Simulation summary

1. MoCl4 adsorbed on Mo(110) precovered with 3.6 C2H5 per nm², 1.12 nm² cell: r2SCAN+rVV10//rev-vdW-DF2 (remark: the same calculation in rev-vdW-DF2 missed its lab check on clean surfaces; it may split as it lands) energy of adsorption (negative = exothermic) -4.81 eV
2. bare α-quartz SiO2(0001), closed by siloxane bridges, etch step (*O)4Si + H2O(g) → (*O)3Si(OH) + *OH (H2O breaking the Si-O back bond), lateral cell size: 1.44 nm²: r2SCAN+rVV10 change in surface-normal dipole per cell with products adsorbed vs. the pre-reaction surface (outward positive) -0.03 e Å
3. wurtzite AlN (P63mc), B on Al's site next to a vacancy of Al, in its lowest form at each charge: HSE06 (remark: not checked against measurements) defect relaxation volume in charge state -1 at EF = E_VBM -6.3 Å³, Ω_rel for q = -1 with EF at the conduction-band minimum -13.3 Å³, slope of defect formation energy vs. (001) biaxial tensile strain, charge state -1, Fermi level at VBM -38 meV/%, dE_f/dε for uniaxial stress ∥ [100] (ε > 0 in tension, q = -1, EF = E_VBM, min. over orientations) -40 meV/%, max. dE_f/dε over orientations (uniaxial stress ∥ [100], tensile ε > 0, q = -1, EF = E_VBM) 10 meV/%
4. bare Ru(0001), reaction RuO4 → RuO3* + O* at a full inhibitor layer of hexafluoroacetylacetone (enol) (bound by Hhfac → C5HO2F6* + ½ H2; 2.5 per nm²), 1.57 nm² cell: r2SCAN+rVV10 (remark: not checked against measurements; from a constrained structure, not a true saddle; the top may be a constrained point on the way into the layer) transition-state energy referenced to the reactants at infinite separation 0.19 eV, shift of the transition-state energy by the inhibitor, inhibited less uninhibited surface, each at its best site 5.45 eV
5. amorphous Ga-Zn oxide (Ga:Zn = 5:1), O atom (bonded to 3 Ga; 2.86 Å from the defect) (the higher in coupling of 2 such) at interstitial H (charge +1; as a hydroxyl; nearest metals Ga at 2.4 Å, Ga at 2.6 Å, Ga at 2.6 Å, Ga at 2.8 Å and Ga at 3.4 Å): HSE06 on r2SCAN geometries (remark: such values missed their lab check; a learned potential made the glass; includes a lasting rearrangement of the glass) ¹⁷O C_Q 6.43 MHz
6. extra In atom in porous organosilicate glass (SiCOH) with two methyl groups to three Si, total charge +2, EF halfway between the band edges, sample mean over cells with the metal at each cell's lowest-energy site: r2SCAN (remark: not checked against measurements; the glass is a bond-switching model) solution energy relative to bulk In 4.74 eV, dissolution energy with respect to a free In atom 2.35 eV
7. 4H-carborundum, Sb_Si, Wyckoff 2b, 4 × C at ⟨d⟩ = 1.89 Å, all Δμ = 0 relative to the elements: rev-vdW-DF2 with HSE06 band edges (remark: not checked against measurements) energy of defect formation with the Fermi level at the gap centre 3.79 eV, defect charge state q (EF at midgap) 1 e
8. Si–O scission (cluster: Si(CH3)(OH)2-OSiH3, model for: low-k OSG, etchant: HF, solvent: water), 3 additional explicit water molecules, 1 M etchant, associative mechanism: DLPNO-CCSD(T)/CBS//B3LYP-D4 plus ωB97M-V/SMD solvation (remark: this method missed its lab check; the change with temperature is unreliable) common logarithm of the transition-state theory (TST) rate per bond per second in 1 molar etchant at 80 °C -0.7
9. interstitial H in amorphous In-Ga-Zn oxide (In:Ga:Zn = 1:2:1), 171-atom sample no. 7: HSE06 (relaxed in HSE06) + transition-state theory with r2SCAN prefactors (remark: a learned potential made the glass; the activation energy is too high, to judge by measurements) Ea from an Arrhenius fit of the defect diffusivity over 100–400 °C, charge state +1 1.12 eV, log10 of the diffusion pre-exponential factor D0 in cm²/s, charge state +1, 100 to 400 °C -1.6
10. gas-phase ion-pair formation e⁻ + SiMe3(NC4H8) → SiMe3⁻ + NC4H8⁺ (rearranged) + e⁻, ligand: pyrrolidino: B2GP-PLYP-D3(BJ)//ωB97X-D3(BJ) (remark: not checked against measurements) minimum energy thermochemically required for the reaction at 0 K 8.45 eV
11. CHCHCCCHCH on the Si-terminated IrSi(011) surface (axes b < a < c): rev-vdW-DF2 (remark: this method missed its lab check) formation energy ΔEf with respect to gaseous CH4 and H2 6.83 eV
12. gaseous BMe2I, name: iododimethylborane: ωB97X-D3(BJ) central atom–ligand distance d(B–C) 1.560 Å, interatomic distance d(B-I) 2.146 Å, θ_C-B-C 124 degrees, carbon–boron–iodine angle 118 degrees
13. bare (110) surface of rutile TiO2, surface O atom (bonded to 2 Ti, and to Mo of the adsorbate; level with the adsorbate-free surface's top heavy atom; one of 2 alike) beside the adsorbed product of the step MoO2Cl2 → MoO2Cl* + Cl*, adsorbed at a surface density of 0.87 × 10¹⁴ per cm²: r2SCAN+rVV10 (remark: the product may have lower forms) minimum O–Ti bond length 2.01 Å, distance from O to its farthest bonded Ti neighbor 2.04 Å, surface–adsorbate O–Mo bond length 2.03 Å
14. the gas-phase reaction Al(CH3CH(CH2)CH3)2(CH3) → Al(CH3CH(CH2)CH3)(CH3)2 + CH3CHCH2: ωB97M-V//PBE0-D3(BJ) (remark: not checked against measurements) reaction enthalpy ΔrH at T = 298 K 78.8 kJ mol⁻¹
15. calcium monosilicide (Cmcm), V_Ca: PBEsol + transition-state theory with r2SCAN vibrations (remark: the same calculation in r2SCAN missed its lab check on diffusion in compounds) log₁₀ of the defect's own diffusivity parallel to a (cm²/s, not multiplied by defect concentration) at 300 °C -12.5
16. elemental silicon (Fd-3m), (111) cleavage through a layer of substitutional Al on Si sites, Γ_Al = 1.95 nm⁻² (1 per 4 primitive 2D cells), cell charge q = 0, cleaved between atomic planes spaced by 2.36 Å: r2SCAN+rVV10 on r2SCAN geometries (remark: not checked against measurements; may depend on the slab's thickness; less certain, as the guest may lift the face's reconstruction) segregation energy per Al atom from the bulk to the relaxed fracture surface (negative for an embrittler) -0.90 eV, relative change in relaxed work of separation with respect to the pure crystal -8.5 %, relaxed cleavage energy (sum over both faces) 3.02 J m⁻²